Computed values

low-density a-InGaZnO4 model with ρ = 5.24 g·cm⁻³, H atom (neighbours Ga at 1.58 Å (which has 3 O), Zn at 2.07 Å (3 O); nearest O at 2.84 and 2.85 Å) at an O vacancy holding one H (charge -1; as H on metal; the missing O was bonded to 2 Ga and 1 Zn; nearest metals Ga at 1.8 Å, Zn at 2.0 Å, Ga at 2.8 Å, Zn at 3.1 Å and Zn at 3.6 Å) by r²SCAN (remark: such values missed their lab check, which had only other elements; a learned potential made the glass; it may ionize in a larger cell; metals trap two of the electrons, and in HSE06 such forms are almost never as stable as charge +1) → nuclear quadrupole coupling constant C_Q of ²H 0.071 MHz, quadrupolar asymmetry 0.17